Simulation summary

We ran LAK on r2SCAN geometries on an O atom (bonded to 2 In and 2 Ga; 2.70 Å from the defect) at an O vacancy holding one H (charge +1; as H on metal; the missing O was bonded to 3 In and 1 Zn; nearest metals In at 2.1 Å, In at 2.3 Å, In at 2.4 Å, Zn at 2.4 Å and Zn at 3.0 Å) in amorphous InGaZnO4 (remark: such values missed their lab check; a learned potential made the glass) and found that its ¹⁷O quadrupolar coupling constant C_Q is 1.89 MHz.

We ran r2SCAN on an O atom (bonded to 1 In and 3 Zn; to 1 In and 4 Zn without the defect; 1.92 Å from the defect) at an O vacancy (charge +2; the missing O was bonded to 4 Zn; nearest metals Zn at 1.9 Å, Zn at 2.0 Å, Zn at 2.1 Å, Zn at 2.5 Å and Zn at 2.9 Å) in a-In-Zn-O (cation ratio In:Zn = 1:5) (remark: such values missed their lab check; a learned potential made the glass; the sign means little, as η is near 1) and found that its ¹⁷O quadrupolar coupling constant C_Q is -1.66 MHz and its η (EFG) is 0.93.

When an O atom (bonded to 2 In, 1 Ga and 1 Zn at 1.94 to 2.22 Å) in a-In–Ga–Zn–O with cation ratio In:Ga:Zn = 2:1:1 (defect-free, melt-quenched sample 1) is calculated with r2SCAN with semicore states (remark: such values missed their lab check; a learned potential made the glass; the sign means little, as η is near 1), the ¹⁷O quadrupolar coupling constant C_Q is 2.17 MHz.

When an O atom (bonded to 3 In and 1 Ga; 3.98 Å from the defect) at interstitial H (charge -1; as a hydroxyl; nearest metals Ga at 2.4 Å, In at 2.6 Å, In at 2.7 Å, Zn at 3.3 Å and In at 3.6 Å) in amorphous In-Ga-Zn oxide (In:Ga:Zn = 3:1:2) is calculated with HSE06 on r2SCAN geometries (remark: such values missed their lab check; a learned potential made the glass; it may ionize in a larger cell; metals trap two of the electrons, and in HSE06 such forms are almost never as stable as charge +1), the ¹⁷O quadrupolar coupling constant C_Q is 2.62 MHz.

When an O atom (bonded to 2 In and 1 Ga; 1.63 Å from the defect) at interstitial H (charge -1; as a hydroxyl; nearest metals In at 2.5 Å, Ga at 2.5 Å, In at 2.6 Å, In at 2.6 Å and In at 2.9 Å) in amorphous In-Ga oxide (In:Ga = 2:1) is calculated with HSE06 on r2SCAN geometries (remark: such values missed their lab check; a learned potential made the glass; it may ionize in a larger cell; metals trap two of the electrons, and in HSE06 such forms are almost never as stable as charge +1; includes a lasting rearrangement of the glass), the ¹⁷O quadrupolar coupling constant C_Q is 4.79 MHz.

We ran r2SCAN with semicore states on an O atom (bonded to 1 In, 1 Ga and 1 Zn at 1.81 to 2.05 Å) in amorphous In-Ga-Zn oxide (In:Ga:Zn = 1:1:2) (defect-free, quenched sample 6) (remark: such values missed their lab check; a learned potential made the glass) and found that its ¹⁷O quadrupolar coupling constant C_Q is 4.68 MHz.

When an O atom (bonded to 1 Ga and 2 Zn at 1.85 to 2.04 Å) in a-Ga-Zn-O (cation ratio Ga:Zn = 1:1) (defect-free, melt-quenched sample 2) is calculated with r2SCAN (remark: such values missed their lab check; a learned potential made the glass), the ¹⁷O quadrupolar coupling constant C_Q is 4.24 MHz and the η (EFG) is 0.88.

When an O atom (bonded to 2 In, 1 Ga and 1 Zn; 3.62 Å from the defect) at interstitial H (charge -1; as a hydroxyl; nearest metals Ga at 2.4 Å, Ga at 2.5 Å, In at 2.6 Å, Zn at 3.0 Å and In at 3.1 Å) in amorphous In-Ga-Zn oxide (In:Ga:Zn = 5:1:3) is calculated with r2SCAN (remark: such values missed their lab check; a learned potential made the glass; it may ionize in a larger cell; metals trap two of the electrons, and in HSE06 such forms are almost never as stable as charge +1; includes a lasting rearrangement of the glass), the ¹⁷O quadrupolar coupling constant C_Q is 2.45 MHz and the η (EFG) is 0.88.